{"compound": "a 2-atom Cu cluster on bare hexagonal La2O3(0001)", "system": "unreacted with the surface", "method": "HSE06+D3(BJ)//r2SCAN+rVV10", "remark": "the same calculation in r2SCAN+rVV10 missed its lab check", "energy of the heaped or upright form less the flat-lying form [eV]": 0.09}
{"compound": "bare Ru(0001)", "system": "reaction HfI4 → HfI3* + I* at a full inhibitor layer of acetic acid (bound by AcOH → C2H3O2* + ½ H2; 7.6 per nm²), 1.57 nm² cell, gas at 10 Pa", "method": "transition-state theory on optB88-vdW//r2SCAN+rVV10", "remark": "not checked against measurements; from a constrained structure, not a true saddle; the inhibitors move aside, over an unknown barrier; the top may be a constrained point on the way into the layer; with estimated vibrations", "Arrhenius activation energy of the reaction from the adsorbed state (250 °C) [eV]": 1.29, "log10 of the rate constant of the reaction from the adsorbed state in s⁻¹ (250 °C)": 0.6, "log10 of the reverse rate constant in s⁻¹ (250 °C)": -3.7, "log10 of the reaction probability per collision (250 °C)": -12.2}
{"compound": "Al(N(CH3)2)3* on Al/Sc-terminated Al3Sc(111)", "method": "detailed balance with unit sticking on optB88-vdW//rev-vdW-DF2", "remark": "the same calculation in rev-vdW-DF2 missed its lab check on binding energies", "log10 of the desorption rate constant in s⁻¹ (200 °C)": -3.5, "log10 of the desorption rate constant in s⁻¹ (300 °C)": 0.3, "log10 of the desorption rate constant in s⁻¹ (400 °C)": 3.0}
{"compound": "thermal atomic layer deposition of CoSi on the Co/Si-terminated (100) surface of CoSi by sequential exposure to Co(acac)3, SiHCl3 and H2", "system": "doses: 10 Pa for 2 s then 100 Pa for 10 s then 100 Pa for 10 s, with 5 s purges, acac: acetylacetonate", "method": "a mean-field microkinetic model on rev-vdW-DF2 (worse than guessing on published processes)", "remark": "this model missed its lab check; the model has no sink for the precursor's carbon, so any that stays limits growth; some by-products' volatility is assumed; self-limited growth, with solid SiC favoured", "net Co growth per cycle (300 °C) [atoms/nm²]": 0.38, "net Si growth per cycle (300 °C) [atoms/nm²]": 0.38}
{"compound": "Ga-Zn-O in the amorphous phase (Ga:Zn at. ratio 1:5)", "system": "12 Ga atoms, defect-free, melt-quenched sample 1", "method": "LAK on r2SCAN geometries", "remark": "such values missed their lab check; a learned potential made the glass", "mean size of the quadrupole coupling C_Q of ⁷¹Ga (over all) [MHz]": 17.1, "mean size of the quadrupole coupling C_Q of ⁷¹Ga (over the 11 bonded to 4 O) [MHz]": 17.8}
{"compound": "dehydrated surface of amorphous SiO2 bearing strained, exposed Si centers and 1.4 free OH groups per square nanometer", "system": "reaction MoCl5 → MoCl4* + Cl* at a full inhibitor layer of aniline (bound by aniline → C6H6N* + H*; 1.4 per nm²), less one molecule per cell,, 1.45 nm² periodic slab, gas held at 10 Pa", "method": "transition-state theory on optB88-vdW//r2SCAN+rVV10", "remark": "not checked against measurements; one patch of a glass that a learned potential made; the product can fall back, so it assumes a further step that takes 1 s; the slab has a lower form; with estimated vibrations", "log10 of the net rate per site in s⁻¹, ignoring competing reactions (250 °C)": 4.0, "log10 of the net rate per site in s⁻¹, ignoring competing reactions (400 °C)": 0.7, "log10 of the net rate per site in s⁻¹, ignoring competing reactions (550 °C)": -1.9}
{"compound": "HCl-adsorbed a-HfO2 (15.1 HCl/nm², initially bare surface)", "system": "1.20 nm^2 surface supercell", "method": "HSE06//r2SCAN+rVV10", "remark": "a rebuilt layer, which a real surface needn't reach; one patch of a glass that a learned potential made", "highest occupied level of the slab's upper half (relative to vacuum) [eV]": -8.57, "lowest unoccupied level of the slab's upper half (relative to vacuum) [eV]": -3.43}
{"compound": "Br/Mo(110) with 10.7 Br atoms nm⁻² adsorbed on the originally clean surface", "system": "reaction Br(g) → Br(surface), 0.84 nm^2 surface supercell", "method": "r2SCAN+rVV10", "remark": "this method missed its lab check", "mean reaction energy (from zero up to this coverage) [eV]": -3.38}
{"compound": "C2H2* ⟶ CHC* + H* at the Si-terminated (011) facet of IrSi (lattice constants b < a < c)", "method": "r2SCAN+rVV10//rev-vdW-DF2", "remark": "not checked against measurements", "reaction energy (each species adsorbed separately) [eV]": 0.43}
{"compound": "reaction Rh(EtCp)(CO)2(g) → Rh(s) + 19/20 cyclo[C(CHCH3)CHCHCHCH](g) + 2 CO(g) + 7/20 CH4(g)", "method": "CCSD(T) with measured sublimation enthalpies", "reaction enthalpy at 298 K [eV]": 1.48}
{"compound": "the transition state of the gas-phase oxidative addition Mo(CO)5 + HI → MoHI(CO)5", "system": "singlet path, step 2 of 2", "method": "ωB97X-D3(BJ)", "magnitude of the imaginary frequency [cm-1]": 48, "total Hirshfeld charge on the first reactant's atoms [e]": 0.04}
{"compound": "silicon nitride wet-etch step in which H2O cleaves the Si-N bond of the model cluster Si(NHSiH3)F2-NHSiH3 in aqueous solution", "system": "in neat water with 3 additional explicit waters, associative route", "method": "LC-ωPBE-D3(BJ)/SMD//B3LYP-D4", "remark": "this method missed its lab check", "Gibbs energy of the reactant complex relative to the separated reactants (25 °C) [kJ/mol]": 21.1, "Gibbs energy of the first transition state relative to the separated reactants (Si-O forms, 25 °C) [kJ/mol]": 37.6, "Gibbs energy of the first intermediate relative to the separated reactants (adduct, 25 °C) [kJ/mol]": 19.5, "Gibbs energy of the second intermediate relative to the separated reactants (adduct, 25 °C) [kJ/mol]": 32.6, "Gibbs energy of the third intermediate relative to the separated reactants (adduct, 25 °C) [kJ/mol]": -1.6, "Gibbs energy of the fourth transition state relative to the separated reactants (Si-N breaks, 25 °C) [kJ/mol]": 11.9}
{"compound": "wurtzite AlN", "space_group": "P63mc", "system": "Ge on Al's site, charge -1, no free-carrier scattering, 1e20 defects/cm³, averaged over directions", "method": "PBEsol (partly with r2SCAN force constants) + T-matrix and Boltzmann transport", "remark": "the same calculation in r2SCAN missed its lab check on dopants that give free carriers", "lattice thermal conductivity at 300 K (with only the defect's mass change) [W/(m K)]": 171}
{"compound": "Cl solute at the fcc Cu Σ3 (111)[1-10] STGB (coherent twin)", "system": "solute in place of Cu, solute density per area 3.01 nm⁻²", "method": "r2SCAN + Landauer transport", "remark": "this method missed its lab check on pure metals' clean boundaries; the solute hardly binds there; the solute's site lies off the boundary plane; may not be converged", "specific resistance added to the clean boundary's [fΩ m²]": 0.477, "specific resistance [fΩ m²]": 0.502, "mean electron reflection probability [%]": 35.9, "Landauer conductance per area [×10¹⁵ S/m²]": 0.7148}
{"compound": "Sr2Cu6P5", "space_group": "I4/mmm", "system": "r2SCAN structure", "method": "PBEsol + Boltzmann transport with a constant mean free path", "remark": "not checked against measurements", "transverse orbital magnetoresistance Δρ/ρ (averaged over three axes, with field times mean free path at 100 T nm) [%]": 4.0, "transverse orbital magnetoresistance Δρ/ρ (averaged over three axes, with field times mean free path at 1000 T nm) [%]": 92, "longitudinal orbital magnetoresistance Δρ/ρ (averaged over three axes, with field times mean free path at 100 T nm) [%]": 1.1, "longitudinal orbital magnetoresistance Δρ/ρ (averaged over three axes, with field times mean free path at 1000 T nm) [%]": 15}
{"compound": "a-Ga2O3", "system": "nearest metal to an H on metal at an O vacancy holding one H (charge -1; with two electrons trapped on metals)", "method": "HSE06 ΔSCF on r2SCAN geometries", "remark": "not checked against measurements; a learned potential made the glass; some sites include a lasting rearrangement of the glass; most sites are probably less stable than at charge +1", "scatter (1σ) of the core-level Ga 2p binding-energy shift (over 10 sites where that is Ga) [eV]": 0.30}
{"compound": "metathesis reaction Ni(CH2CHCH2)2 + Al(CH3)3 → Ni(CH2CHCH2)(CH3) + Al(CH2CHCH2)(CH3)2 in the gas phase", "method": "PW6B95-D3(BJ)//ωB97X-D3(BJ)", "remark": "not checked against measurements", "reaction enthalpy at 298 K [kJ/mol]": 136.0}
{"compound": "surface reaction NH3_ads + Br_ads → NH2_ads + HBr_ads on Al-terminated Al3Ti(110)", "method": "harmonic transition-state theory on RPBE//rev-vdW-DF2", "remark": "a lower path, on which other bonds change too, may exist", "log10 of the backward rate constant in s⁻¹ (300 °C, per site at unit coverages)": 8.6}
{"compound": "amorphous Si36N22C28H54 (SiCN:H, [H] = 39 at.%)", "system": "reaction Si-N + HBr → Si-Br + H-N of one molecule with one Si-N bond, 3 typical bonds, averaged", "method": "r2SCAN+rVV10", "remark": "this method missed its lab check on reaction energies; the glass is a bond-switching model; many such bonds gave no path", "reaction energy (from the free gas and the empty glass, negative if favourable) [eV]": -0.31}
{"compound": "c-In2O3", "system": "ruthenium-for-indium substitution, lowest-energy structure taken separately for each charge", "method": "r2SCAN", "remark": "the supercell may bias an open shell's anisotropy; not checked against measurements", "slope of the formation energy with tensile biaxial strain in the (001) plane (charge +2, Fermi level at the valence band top) [meV/%]": 41, "slope of the formation energy with tensile strain under uniaxial stress along [110] (charge +2, Fermi level at the valence band top, minimum over orientations) [meV/%]": -3, "slope of the formation energy with tensile strain under uniaxial stress along [110] (charge +2, Fermi level at the valence band top, maximum over orientations) [meV/%]": 31}
{"compound": "the gas-phase dissociative ionization e⁻ + SeH(CF3) → SeH⁺ + CF3 + 2 e⁻", "method": "B2GP-PLYP-D3(BJ)//ωB97X-D3(BJ)", "remark": "not checked against measurements", "thermochemical threshold energy at 0 K [eV]": 12.34}
{"compound": "CH3CH2CH2CH adsorbed on the Al/Rh-terminated RhAl(110) surface", "method": "optB88-vdW//rev-vdW-DF2", "remark": "the same calculation in rev-vdW-DF2 missed its lab check", "formation energy (against CH4(g) and H2(g)) [eV]": 2.97}
{"compound": "the aqueous cleavage of the Si-N bond of Si(NHSiH3)3-NH2 (a cluster model of silicon nitride) by water (helped by H2PO4⁻)", "system": "3 further explicit waters, etchant at 1 mol/L, associative path", "method": "ωB97M-V/SMD//B3LYP-D4", "remark": "this method missed its lab check; ωB97M-V's Si-N barriers are far below those from measured etch rates", "gas-phase electronic part of the Gibbs energy barrier at 25 °C [kJ/mol]": 3.7, "continuum solvation part of the Gibbs energy barrier at 25 °C [kJ/mol]": 64.2, "zero-point part of the Gibbs energy barrier at 25 °C [kJ/mol]": -11.4, "thermal enthalpy part of the Gibbs energy barrier at 25 °C [kJ/mol]": -3.6, "entropic (-TΔS) part of the Gibbs energy barrier at 25 °C [kJ/mol]": 6.5}
{"compound": "two-atom system of uncharged Mn and Lu in free space", "system": "lowest-energy electronic solution found, interaction potential in units of the bare nucleus–nucleus Coulomb energy", "method": "scalar-relativistic r2SCAN", "remark": "not checked against measurements", "screening function (2.2 Å apart)": -7.08e-05}
{"compound": "cleavage of adsorbed CH3NC into CH3N* and C* at the γ-TiAl(110) surface terminated by Al atoms", "method": "harmonic transition-state theory on rev-vdW-DF2", "remark": "this method missed its lab check on barriers", "log10 of the forward rate constant in s⁻¹ (200 °C)": 4.7, "log10 of the forward rate constant in s⁻¹ (300 °C)": 6.2, "log10 of the forward rate constant in s⁻¹ (400 °C)": 7.2, "log10 of the backward rate constant in s⁻¹ (300 °C, per site at unit coverages)": -0.9}
{"compound": "F_O defect in a-In-Ga-Zn-O with a cation ratio of In:Ga:Zn = 1:4:1", "system": "O site, originally CN = 3 with r(O–Ga) = 1.81, 1.93, 1.94 Å", "method": "HSE06 (relaxed in HSE06)", "remark": "a learned potential made the glass; not checked against measurements; one site in one model", "reaction energy of filling the O vacancy (negative if favourable) (from ½F2, charge 0 when empty and +1 when filled, Fermi level at the conduction band minimum) [eV]": -4.23, "reaction energy of filling the O vacancy (negative if favourable) (from ½F2, charge +2 when empty and +1 when filled, Fermi level at the conduction band minimum) [eV]": -5.28}
{"compound": "reaction Hf(N(CH3)2)(NH2)* → Hf(N(CH3)2)* + NH2* on Hf/N-terminated HfN(100)", "method": "RPBE//rev-vdW-DF2", "remark": "the program warned about an electronic state", "activation barrier from the adsorbed reactant [eV]": 1.40}
{"compound": "N interstitial at the Σ5 (210)[001] symmetric tilt GB of CsCl-structured NiAl", "system": "1.36 solute atoms/nm²", "method": "PBEsol + Landauer transport", "remark": "the same calculation in r2SCAN missed its lab check on pure metals' clean boundaries; may not be converged", "specific resistance added to the clean boundary's [fΩ m²]": 0.091, "specific resistance [fΩ m²]": 0.874, "mean electron reflection probability [%]": 47.2, "Landauer conductance per area [×10¹⁵ S/m²]": 0.5401}
{"compound": "H loss from cyclo[CH2CH2CH2CH2CHCH]* to the surface, giving cyclo[CH2CH2CH2CHCHCH]* + H*, on Ir(111)", "method": "r2SCAN+rVV10//rev-vdW-DF2", "remark": "the same calculation in rev-vdW-DF2 missed its lab check", "activation barrier from the adsorbed reactant [eV]": 0.29, "energy of the transition state relative to the gas-phase reactant [eV]": -1.42}
{"compound": "AlBr* on W(110)", "method": "detailed balance with unit sticking on rev-vdW-DF2", "remark": "this method missed its lab check on binding energies", "log10 of the desorption rate constant in s⁻¹ (200 °C)": -13.7, "log10 of the desorption rate constant in s⁻¹ (300 °C)": -8.5, "log10 of the desorption rate constant in s⁻¹ (400 °C)": -5.0}
{"compound": "a free-standing (100) film of 6 cation layers cut from brookite (Pbca) TiO2", "system": "indexed on a 9.2 × 5.4 × 5.1 Å cell, with 1 HF taken up on each face per 28 Å² cell", "method": "r2SCAN+rVV10", "remark": "not checked against measurements", "mean bond length of OH bound to 2 cations (at the surface) [Å]": 1.99, "mean Bader charge of OH bound to 2 cations (at the surface) [e]": -0.57}
{"compound": "dissociation of adsorbed CHOH to adsorbed HCO and H on Sc/Si-terminated ScSi(010) (unit cell with c < a < b)", "method": "rev-vdW-DF2", "remark": "this method missed its lab check; the program warned about an electronic state", "activation barrier from the adsorbed reactant [eV]": 0.58}